First-principles data

monoclinic GeLa₆S₃Sb₂ in C2/m by r2SCAN+rVV10 => mean interband ε2 from 800 to 2500 nm 4.5
In7Sn3 in C2/m by r²SCAN => absorption of a small sphere in water (400 to 700 nm) 7.1 μm²/μm³, absorption of a small sphere in water (700 to 1350 nm) 1.6 μm²/μm³
orthorhombic Nb₂NiRh₃ in Cmmm by r²SCAN => bulk modulus 246 GPa
Ba4Si23 in Pm-3n by r²SCAN => reflectance (450 nm) 45 %, reflectance (550 nm) 32 %, reflectance (633 nm) 27 %, reflectance (650 nm) 28 %